Nb3Te2 (space group I4/mmm, no. 139), uniaxially strained by -0.75% along [110] by r²SCAN+D3(BJ) -> V/N 22.1 Å^3/atom
K2H2Te (space group C2/c) by DFT-PBEsol -> θ_D^el 156.0 K
SbInF6 (space group R-3) by DFT-PBEsol (remark: doubtful: it relaxed to a cell whose proportions differ from the given one's by over 8%) -> E_form -2.36 eV atom⁻¹
Sb2GaP2As (space group Immm, no. 71), at 10 gigapascals by DFT (LDA) -> N(E) within ~0.2 eV of E_F 0.373 states/eV per atom